First-principles data

DFT-PBE gives the (11-20) surface of RbLaCl4 (#166) (slab thickness = 7.6 Å) a calculated band gap of 3.9 eV.